DFT results

| Compound | Symmetry | Case | Method | Remark | Result |
|---|---|---|---|---|---|
| the aqueous cleavage of the Si-N bond of Si(OH)2-NH in the ring Si(OH)2NH(SiH2NH)3 (a cluster model of silicon nitride) by F⁻ | - | 3 further explicit waters, etchant at 1 mol/L, associative path | PBE0-D3(BJ)/SMD//B3LYP-D4 | this method missed its lab check | ΔG(TS3, Si–N cleavage + H transfer) vs. separated reactants at 25 °C 70.9 kJ/mol; relative Gibbs energy of the post-reaction complex (25 °C, separated reactants as zero) 2.2 kJ/mol |
| Ir(111) with a quarter monolayer of O adsorbed at fcc hollows in a (2×2) pattern | - | intact adsorbed WCl5, surface coverage 0.98 nm⁻² | r²SCAN on r²SCAN+rVV10 geometries | a bond of the surface opens | Φ (with adsorbate) 5.83 eV |
| MgO | - | Co(Mg) center, RTA at 300 K, 1×10^20 uncharged defects per cm³, each with 3 unpaired electrons | HSE06 (partly with r²SCAN force constants) + T-matrix and Boltzmann transport | the same calculation in r2SCAN missed its lab check; leaves out scattering by the defect's spin or reorientation | frequency below which phonons carry 50% of the heat 6.3 THz; phonon mean free path ℓ at which the normalised accumulated κ is 50% 29 nm |
| amorphous Al2O3 with a surface OH density of 7.2 nm⁻² | - | loss peak (mostly the O-H stretch of OH bonded to Al) in the infrared difference spectrum (after less before, reacting groups only, field normal to the surface, 20 cm-1 line width) of the step O-H* + SiMe3(NMe2) → O-SiMe3* + HNMe2, 1.1 nm² supercell | r²SCAN+rVV10 | not checked against measurements; one small patch, and a learned potential made the glass; the product may have lower forms | loss of infrared intensity per cell, expressed as that of a single line of equal height 6.0 km/mol |
| SiIOC(CH3)(CHC(CH3)(O))* → acac* + SiI* on Co/Si-terminated CoSi(100) | - | acac: acetylacetonate | harmonic transition-state theory on optB88-vdW//rev-vdW-DF2 | the same calculation in rev-vdW-DF2 missed its lab check on barriers; the saddle has no imaginary mode on a rigid slab; close to its periodic image, so may depend on the cell's size; the barrier may be too low, as DFT didn't follow the whole path | base-10 logarithm of the per-site reverse rate constant in s⁻¹ at 300 °C and unit coverages 6.3 |
| gas-phase reaction HfI4 + cyclo[NHSiH2NHSiH2] → Hf(cyclo[NSiH2NHSiH2])I3 + HI | - | second reactant: a molecular model of a silazane ring of two Si; surface modeled: silicon nitride | ωB97M-V//ωB97X-D3(BJ) | not checked against measurements; a structure keeps a stray imaginary mode | activation enthalpy at 298 K relative to the separated reactants on the singlet surface 37.7 kJ/mol |
| polar orthorhombic (Pca21) ZrO2 with Ga on 6.25% of the cation sites, Sc on 6.25% of the cation sites and compensating vacancies on 3.12% of the O sites | - | stress-free, one quasi-random Zr28Ga2Sc2O62 cell, single domain, axis 1 the long one and 3 along the polarization as counted from fluorite | DFT (PBEsol) | not checked against measurements; the polar phase is strongly distorted | stiffness coefficient C11 304 GPa; stiffness coefficient C22 340 GPa; stiffness coefficient C33 347 GPa; stiffness coefficient C23 118 GPa; stiffness coefficient C13 100 GPa; stiffness coefficient C12 122 GPa |
| anatase-type TiO2 with Ge occupying 6 of the Ti sites in 8 formula units | - | stress-free C2/m structure, one SQS configuration | r²SCAN+rVV10 | not checked against measurements | CN_eff(Ge) 6; largest deviation of Ge from its ideal lattice site 0.04 angstrom; largest deviation of O from its ideal lattice site 0.07 angstrom |
| scission of a ring bond in cyclo[CCCH2CH2CCCHCH]*, yielding CCH2CH2CCCHCHC*, on Ru(0001) | - | - | r²SCAN+rVV10//rev-vdW-DF2 | not checked against measurements | reaction energy with each species adsorbed separately -0.95 eV |
| antipolar orthorhombic (Pbca) ZrO2 with Ge on 12.5% of the cation sites, with the dopants filling adjacent cation planes in turn, normal to the polar phase's b axis | - | stress-free, Zr28Ge4O64 cell | DFT (PBEsol) | not checked against measurements | min(apc, bpc, cpc) 4.995 angstrom; pseudocubic lattice parameter bpc, with apc ≤ bpc ≤ cpc 5.052 angstrom; longest pseudocubic lattice constant 5.215 angstrom |
| gas-phase reaction BiBr3 + H2O → BiBr2(OH) + HBr | - | - | r²SCAN-D4//PBE0-D3(BJ) | not checked against measurements | ΔrH(298 K) 76.9 kJ/mol |
| the reaction N(CH3)2* → CH3NCH2* + H* on Si-terminated C54-TiSi2(111) precovered with 8.8 Si per nm² | - | 1.36 nm² cell | harmonic transition-state theory on optB88-vdW//rev-vdW-DF2 | the same calculation in rev-vdW-DF2 missed its lab check on clean surfaces' barriers | decadic logarithm of the forward rate coefficient in s⁻¹ at 200 °C -1.7; decadic logarithm of the forward rate coefficient in s⁻¹ at 300 °C 0.7; decadic logarithm of the forward rate coefficient in s⁻¹ at 400 °C 2.4; base-10 logarithm of the per-site reverse rate constant in s⁻¹ at 300 °C and unit coverages 5.5 |
| amorphous indium gallium zinc oxide with an atomic ratio of In:Ga:Zn = 2:1:3 | - | In atom (bonded to 6 O at 2.10 to 2.61 Å), defect-free, melt-quenched sample 1 | r²SCAN with semicore states | such values missed their lab check, which had only other elements; a learned potential made the glass; the sign means little, as η is near 1 | indium-115 quadrupolar coupling C_Q -156 MHz |
| amorphous ternary oxide containing gallium and zinc in a mole ratio of 1 to 2 | - | O vacancy (charge +1; the missing O was bonded to 1 Ga and 2 Zn; nearest metals Ga at 1.7 Å, Zn at 1.9 Å, Zn at 2.3 Å, Ga at 3.0 Å and Ga at 3.5 Å) | r2SCAN meta-GGA | not checked against measurements; a learned potential made the glass; this form is never the stable one in HSE06 | overall ESR hyperfine broadening from In, Ga and H nuclei (standard deviation σ) 80.8 mT; rms EPR linewidth ΔB_rms (whole pattern, In, Ga and H hyperfine structure, top-contributing nucleus left out) 1.8 mT; spin participation ratio (as a fraction of a cell of about 160 atoms) 0.046 |
| amorphous form of Ga2O3 | - | Ga atom (neighbours O at 1.78, 1.89 and 1.92 Å; nearest metal Ga at 2.97 Å; 1.65 Å from the defect) with the most spin in its sphere at an O vacancy (charge +1; the missing O was bonded to 4 Ga; nearest metals Ga at 1.7 Å, Ga at 2.1 Å, Ga at 2.2 Å, Ga at 2.3 Å and Ga at 3.3 Å) | LAK on r²SCAN geometries | a learned potential made the glass; this form is never the stable one in HSE06 | s-projected atomic spin population (PAW sphere) 0.145 electrons; atomic p spin population (PAW sphere) 0.123 electrons; atomic d spin population ρd within the PAW radius 0.000 electrons |
| BN | F-43m, no. 216 | C(B) center, q = -1 | r2SCAN meta-GGA | such values missed their lab check, which had only other elements | B 1s XPS binding energy shift from the pristine host (initial-state approximation, one atom 1.6 Å away from the defect center) -1.08 eV; initial-state chemical shift of the B 1s binding energy with respect to the defect-free host, averaged over 2 atoms located 2.2 Å from the center of the defect -0.40 eV; initial-state ΔEB(B 1s) w.r.t. perfect crystal (avg. of 2 atoms at r = 2.6 Å from defect center, lower-valued of 2 site types at this r) -0.49 eV; boron 1s initial-state chemical shift in binding energy, referenced to the perfect lattice and averaged over the 2 atoms in the higher-valued of 2 distinct sets lying 2.6 Å from the centre of the defect -0.29 eV; B 1s XPS binding energy shift from the pristine host (initial-state approximation, one atom 2.7 Å away from the defect center) -0.24 eV; initial-state chemical shift of the B 1s binding energy with respect to the defect-free host, averaged over 3 atoms located 3.1 Å from the center of the defect -1.07 eV |